DFT results

hexagonal vanadium mononitride (P6₃/mmc) by r²SCAN => shear modulus 249.9 GPa, Young's modulus 607 GPa [experimental value: VN (NaCl type, Fm-3m): shear modulus 142 GPa, Young's modulus 357 GPa]